DFT results

crystal; space group; method; volume [Å³ per atom]
CuYOSe; P4/nmm; HSE06+D3; 15.6